DFT (PBEsol) predicts that rubidium palladium arsenide (Rb2Pd7As4) (space group R-3m, rhombohedral) has a ρ of 7.50 g/cm3 and a density of states at the Fermi energy of 0.54 per eV per atom.